First-principles data

Within DFT (r2SCAN), Ni₈IrCoNb₂ (P4̄m2) is found to have a volume per atom of 11.9 A^3/atom.